compound  symmetry  system  functional  remark  ionization energy [eV]
Cl5Cs4Tl(110)  I4, #79  thickness t = 15.1 Å  r2SCAN  -  5.17
Br6MgRbSb(11-20)  P312, #149  thickness t = 3.5 Å  HSEsol  doubtful: the cell's symmetry or starting geometry may have kept it from a lower structure  6.91
In2SeTe  P-3m1, #164  isolated sheet, 2 monolayers  rev-vdW-DF2  -  5.70
orthorhombic perovskite zinc metagermanate(100)  -  thickness t = 5.1 Å  r²SCAN+SOC  -  6.54
AgBr2Cs  -  (100) slab, t ≈ 10 Å, outermost Ag atoms replaced with Cu  HSEsol  -  5.83
PtTe  -  (101) film, about 14 Å thick, with S for the outermost Te  r2SCAN  -  5.55
PbSe  P63/mmc  (11-20) surface, 4.2 Å film  mTASK  -  4.87
H3LiMg(11-20)  R-3, #148  thickness t = 9.9 Å  HSE06  -  5.98
CoMgO6Y2(11-20)  R-3, #148  thickness t = 5.4 Å  HSE06  -  7.13
Zn2SnSiN4  Pmn21  (010) surface, 11.2 Å film  r²SCAN+D3(BJ)-ATM  -  5.40
barium fluosilicate (BaSiF6)  R-3m, #166  (11-20) slab, thickness t = 7.2 Å  PBEsol  -  8.83
Cl2Fr4O(100)  I4/mmm, #139  thickness t = 11.6 Å  HISS  -  3.13
SSeSnZn  -  Cd replacing Zn in a sheet, 1-in-9 replacement  HSE06  doubtful  6.20
MoS3SeW  -  neutral S-on-W antisite defect in a sheet, cell size N_atoms = 36  HSE06  doubtful  5.76
CsSe2V(001)  C2/c, #15  thickness t = 5.3 Å  PBEsol+SOC  -  4.27
GdKNaO5Ta(100)  P4/nmm, #129  thickness t = 5.6 Å  HSE06  -  5.95
anti-B-sesquioxide-type Mg3N2  C2/m  (001) surface, 10.6 Å film  TASK  -  2.90
MgO6Sc2Sn  -  (10-10) slab, about 9 Å thick, orientation given in the ordered crystal's axes, with gallium in place of the outermost scandium  r2SCAN  -  6.33
Ge2SeSnTe2(010)  Cm, #8  thickness t = 8.3 Å  r2SCAN  -  4.58
Br7Mn2Rb3(100)  I4/mmm, #139  thickness t = 7.9 Å  r2SCAN  not the ground state  4.81
AgBr2I(100)  C2/m, #12  thickness t = 14.7 Å  rMGGAC  -  6.12
zirconium trisulphide (ZrS3)  -  isolated sheet  HSE06  -  6.64
BaI4  P-1  (100) surface, 11.5 Å film  PBEsol  -  5.88
stannous selenide (SnSe)  -  (110) slab, t ≈ 8 Å, outermost Se atoms replaced with S  PBEsol  -  4.54
Pb3SeSn2Te4(010)  Imm2, #44  thickness t = 12.6 Å  r2SCAN  -  4.40
Cl6Cs2KRh(110)  Fm-3m, #225  thickness t = 14.9 Å  HSE06  -  6.56
CuTa2O6  P-1  (001) surface, 17.8 Å film  HSE12s  not the ground state  6.89
BaBi2O4  R-3m  sheet, 3 layers  PBEsol+D3(BJ)  -  4.58
copper germanium selenide (Cu2GeSe3)  Cmc21, #36  (010) slab, thickness t = 10.1 Å  HSE06  -  5.51
SrCa2Te3  P-3m1  (11-20) surface, 13.6 Å film  HSE12s+SOC  -  4.63
Bi2CaS4  R-3m, #166  isolated sheet, 2 monolayers  r2SCAN  -  6.47
lanthanum orthovanadate (LaVO4)  I41/a, #88  (001) slab, thickness t = 8.9 Å  r²SCAN+D3(BJ)-ATM  -  7.07